Simulation summary

Task: estimate the r2SCAN result for YSb3Se6(0 1 1) surface (space group P2_1/c).
Answer: surface energy 0.2 J/m2

Task: estimate the r2SCAN result for Pd3CuZn5(11-21) surface (space group P-31m).
Answer: surface energy 1.4 J/m2

Q: What does r2SCAN give for Ir8Pt8BeSi7(1 0 0) surface (space group F-43m)?
A: The surface energy is 2.2 J/m2.

Q: What does r2SCAN give for Li3Pd2Be13(0001) surface (space group P-6m2)?
A: The surface energy is 1.9 J/m2.

Q: What does r2SCAN give for the (10-11) surface of Sn2SbTe3 (space group P-3m1)?
A: The surface energy is 0.0 J/m2.

Q: What does r2SCAN give for Co6Ni9Ga(10-10) surface (space group P-6m2)?
A: The surface energy is 2.1 J/m2.

Q: What does r2SCAN give for HfZr2TiO8(1 -1 0) surface (space group P-1)?
A: The surface energy is 1.3 J/m2.

Q: What does r2SCAN give for Ge4Se3(11-20) surface (space group P-31m)?
A: The surface energy is 0.4 J/m2.

Q: What does r2SCAN+rVV10 give for the (0001) surface of PtSn3Se4S4 (space group R-3m)?
A: The surface energy is 0.1 J/m2.

Q: What does r2SCAN+rVV10 give for the (10-10) surface of TiNb5 (space group P-3m1)?
A: The surface energy is 2.7 J/m2.

Q: What does r2SCAN give for ordered ReGe0.5Si0.5(10-11) surface (space group P-6m2)?
A: The surface energy is 2.2 J/m2.

Task: estimate the r2SCAN+rVV10 result for ordered InAs0.125P0.875(3 3 1) surface (space group F-43m) (remark: may be polar).
Answer: surface energy 1.0 J/m2